Compound; Symmetry; System; Functional; Result; experiment
trigonal ZrMoSe3Te; P3m1, no. 156; -; r2SCAN+rVV10; "D_calc 6.327 g/cc; mean distance to the closest neighbouring atom 2.653 Å; unit-cell parameter a 3.522 Å; lattice constant c 13.48 Å; mean bond length between the Zr site and its 6 nearest neighbours 2.768 Å"; -
cubic GeCo; Pm-3m, no. 221; alternating spin-up and spin-down (111) planes; PBE; "D_calc 8.795 g/cc; mean distance to the closest neighbouring atom 2.527 Å"; GeCo (Ni3Sn4 type, C2/m): density = 8.24 g/cm³ (pycnometric)
rock-salt sodium bromide; Fm-3m, no. 225; -; r²SCAN; "D_calc 3.264 g/cc; mean distance to the closest neighbouring atom 2.969 Å; unit-cell parameter a 5.938 Å; mean bond length between the Na site and its 6 nearest neighbours 2.969 Å"; density = 3.205 g/cm³ (rock salt, 295 K, X-ray density), a = 5.973 Å (rock salt)
hexagonal TaZn2; P63/mmc, no. 194; -; PBE; "D_calc 11.51 g/cc; mean distance to the closest neighbouring atom 2.618 Å; unit-cell parameter a 5.062 Å; lattice constant c 8.108 Å; mean bond length between the Ta site and its 16 nearest neighbours 2.977 Å"; a = 5.07, c = 8.21 Å (MgZn2 type (C14))
trigonal Cu2AlGaO4; P-3m1, no. 164; -; PBEsol; "D_calc 5.755 g/cc; mean distance to the closest neighbouring atom 1.871 Å; unit-cell parameter a 2.907 Å; lattice constant c 11.35 Å; mean bond length between the Al site and its 6 nearest neighbours 1.927 Å"; -
Ge5Sn; P-62m; -; PBE; "D_calc 5.176 g/cc; mean distance to the closest neighbouring atom 2.528 Å; unit-cell parameter a 7.217 Å; lattice constant c 6.853 Å; mean bond length between the Sn site and its 4 nearest neighbours 2.713 Å"; -
HfO2; P-3m1; -; PBE+D3(BJ); "D_calc 8.364 g/cc; mean distance to the closest neighbouring atom 2.099 Å; unit-cell parameter a 3.227 Å; lattice constant c 4.633 Å; mean bond length between the O site and its 3 nearest neighbours 2.099 Å"; HfO2 (phase not stated): density = 10.2 g/cm³
hexagonal SbBN2; P-6m2, no. 187; -; rVV10; "D_calc 5.298 g/cc; mean distance to the closest neighbouring atom 1.956 Å; unit-cell parameter a 3.388 Å; lattice constant c 5.062 Å; mean bond length between the Sb site and its 3 nearest neighbours 1.956 Å"; -
tetragonal Li2TaVO6; P4/m, no. 83; -; PBE; "D_calc 5.307 g/cc; mean distance to the closest neighbouring atom 1.988 Å; unit-cell parameter a 5.264 Å; lattice constant c 3.859 Å; mean bond length between the V site and its 6 nearest neighbours 1.896 Å"; -
cubic WCu; Pm-3m, no. 221; -; PBEsol; "D_calc 15.20 g/cc; mean distance to the closest neighbouring atom 2.599 Å; unit-cell parameter a 3.001 Å; shortest W nearest-neighbor distance 2.599 Å"; -
SnSiGe2; P3m1; P3m1 order with 75% unlike pairs; PBEsol; "D_calc 4.887 g/cc; mean distance to the closest neighbouring atom 2.496 Å"; -
ZnGeO3; C2/c; -; PBE; "D_calc 4.911 g/cc; mean distance to the closest neighbouring atom 1.813 Å; unit-cell parameter a 10.24 Å; lattice parameter b 9.564 Å; lattice constant c 5.512 Å; interaxial angle β in the conventional cell 111.3 degrees"; -
orthorhombic BaSrPdO3; Imm2, no. 44; -; PBEsol; "D_calc 6.526 g/cc; mean distance to the closest neighbouring atom 2.204 Å; unit-cell parameter a 3.703 Å; lattice parameter b 4.015 Å; lattice constant c 12.99 Å; mean bond length between the Pd site and its 4 nearest neighbours 2.034 Å"; -
monoclinic Hf3SnO8; C2/m, no. 12; -; r²SCAN; "D_calc 8.761 g/cc; mean distance to the closest neighbouring atom 2.072 Å; unit-cell parameter a 9.615 Å; lattice parameter b 6.415 Å; lattice constant c 4.807 Å; interaxial angle β in the conventional cell 90.33 degrees"; -
orthorhombic AgCuO; Cmme, no. 67; -; LDA; "D_calc 7.396 g/cc; mean distance to the closest neighbouring atom 1.885 Å; unit-cell parameter a 5.847 Å; lattice parameter b 7.489 Å; lattice constant c 3.844 Å; mean bond length between the Ag site and its 2 nearest neighbours 2.071 Å"; -
tetragonal Cu2GaBS4; I-4, no. 82; -; PBEsol; "D_calc 4.385 g/cc; mean distance to the closest neighbouring atom 2.062 Å; unit-cell parameter a 5.086 Å; lattice constant c 9.834 Å; mean radius of the first coordination shell around the sulfur site 1.937 Å"; -
monoclinic W4S5Se3; Pm, no. 6; 25% unlike-species pairs, Pm ordering; PBE+D3(BJ); "D_calc 8.551 g/cc; mean distance to the closest neighbouring atom 2.439 Å; unit-cell parameter a 5.541 Å; lattice parameter b 3.200 Å; lattice constant c 12.40 Å; interaxial angle β in the conventional cell 90.01 degrees"; -
orthorhombic MnCoNi2; Pmmm, no. 47; -; PBEsol; "D_calc 9.014 g/cc; mean distance to the closest neighbouring atom 2.438 Å; unit-cell parameter a 2.462 Å; lattice parameter b 3.503 Å; lattice constant c 4.940 Å; mean bond length between the Co site and its 12 nearest neighbours 2.461 Å"; -
PbGeS4; Cmmm; -; PBE; "D_calc 4.729 g/cc; mean distance to the closest neighbouring atom 2.485 Å; unit-cell parameter a 8.587 Å; lattice parameter b 8.799 Å; lattice constant c 3.793 Å; mean radius of the first coordination shell around the sulfur site 2.663 Å"; -
rock-salt tantalum monocarbide; -; -; r²SCAN; "D_calc 14.37 g/cc; mean distance to the closest neighbouring atom 2.234 Å; unit-cell parameter a 4.468 Å; mean bond length between the Ta site and its 6 nearest neighbours 2.234 Å"; density = 14.48 g/cm³ (theoretical (fully dense)), a = 4.455 Å (rock-salt (B1), most probable value of several determinations)
trigonal Mo2S3Te; P-3m1, no. 164; 5% unlike-species pairs, P3m1 ordering; rev-vdW-DF2; "D_calc 5.875 g/cc; mean distance to the closest neighbouring atom 2.470 Å; unit-cell parameter a 3.255 Å; lattice constant c 25.61 Å"; -
rhombohedral aluminium (Al); R-3m, no. 166; -; r²SCAN; "D_calc 1.920 g/cc; mean distance to the closest neighbouring atom 2.608 Å; unit-cell parameter a 7.091 Å; lattice constant c 19.29 Å; mean radius of the first coordination shell around the aluminum site 2.687 Å"; Al (phase not stated): density = 2720 kg/m³ (150 K)
rhombohedral CaMnC2O6; R-3, no. 148; -; r²SCAN; "D_calc 3.180 g/cc; mean distance to the closest neighbouring atom 1.488 Å; unit-cell parameter a 4.895 Å; lattice constant c 16.24 Å; mean bond length between the Mn site and its 6 nearest neighbours 2.177 Å"; density = 3.12 g/cm³ (kutnohorite), a = 4.85, c = 16.34 Å (kutnohorite)
tetragonal Sr2RhO2S2; I4/mmm, no. 139; -; PBEsol; "D_calc 5.199 g/cc; mean distance to the closest neighbouring atom 2.331 Å; unit-cell parameter a 4.061 Å; lattice constant c 14.50 Å; mean bond length between the Rh site and its 4 nearest neighbours 2.030 Å"; -